Simulation summary

Calculations on substitutional Sn on the Sb site in hexagonal SrCuSb (space group P6₃/mmc) (substitution level 1/8) with PBE (remark: doubtful) yield a ΔE_sub of 0.8 eV.